Computed values

We ran r2SCAN ΔSCF on a Ga atom (neighbours O at 1.82, 1.84, 1.85 and 1.90 Å; nearest metal Ga at 3.01 Å; 3.55 Å from the defect) at interstitial H (charge +1; as a hydroxyl; nearest metals Ga at 2.4 Å, In at 2.6 Å, Ga at 2.8 Å, Ga at 2.9 Å and Zn at 3.0 Å) in glassy InGaZnO4 (remark: not checked against measurements; a learned potential made the glass; includes a lasting rearrangement of the glass; without the cell's charged background, about 0.2 eV higher per unit of positive charge) and found that its core-level Ga 2p binding-energy shift (relative to its element's mean in the defect-free film) is 0.29 eV. When a Ga atom (with a share of the trapped electrons; neighbours O at 1.97, 1.99, 1.99, 2.11 and 2.24 Å; nearest metal Ga at 2.67 Å; 1.61 Å from the defect) at an O vacancy (charge 0; the missing O was bonded to 3 Ga; nearest metals Ga at 1.5 Å, Ga at 1.6 Å, Ga at 2.2 Å, Ga at 3.4 Å and Ga at 3.5 Å) in glassy Ga2O3 is calculated with LAK ΔSCF on r2SCAN geometries (remark: not checked against measurements; a learned potential made the glass), the core-level Ga 2p binding-energy shift (relative to its element's mean in the defect-free film) is -0.67 eV.